{"formula": "bare (110) surface of rutile TiO2", "case": "band of the Mo-O stretch of O bonded to Mo and Ti (mixed with the symmetric Mo-O stretch of O bonded to Mo and two Ti; one mode per cell) at the reacting site after the step MoO2Cl2 → MoO2Cl* + Cl*, 1.1 nm² cell", "xc": "rev-vdW-DF2", "remark": "the product may have lower forms", "avg. bond length (stretching bonds) [angstrom]": 1.830}
{"formula": "reaction TiCpCl3* → Ti(cyclo[CCHCHCHCH])Cl3* + H* on Si-terminated C54-TiSi2(111) precovered with 17.6 Ti per nm²", "case": "1.36 nm² cell", "xc": "harmonic transition-state theory on r²SCAN+rVV10//rev-vdW-DF2", "remark": "the same calculation in rev-vdW-DF2 missed its lab check on clean surfaces' barriers; only an estimate, as no saddle converged; may be too fast, as any rise to the separated fragments isn't counted; further bonds break past the saddle", "reactive sticking coefficient at 300 °C (log10)": 0.0}
{"formula": "one Pb atom on free-standing monolayer 1H-WSe2 with a vacancy of one W and all its six Se neighbours", "xc": "RPBE on r²SCAN+rVV10 geometries", "remark": "the same calculation in r2SCAN+rVV10 missed its lab check; the empty opening is metastable", "E_ads at the most favorable site, referenced to the isolated atom, positive for binding [eV]": 5.39, "most favorable site energy, adatom on the perfect sheet as reference [eV]": -4.97}
{"formula": "Al at the Σ3 (112)[1-10] CTB in BCC W", "case": "substituting for W, 8.13 solute atoms per nm²", "xc": "LAK + Landauer transport", "remark": "the same calculation in r2SCAN missed its lab check on pure metals' clean boundaries; may not be converged", "solute-induced increase in specific grain boundary resistance [fΩ m²]": 1.09, "areal resistance [fΩ m²]": 2.19, "mean reflection coefficient for electrons [%]": 61.6, "Landauer conductance divided by cross-sectional area [×10¹⁵ S/m²]": 0.2810}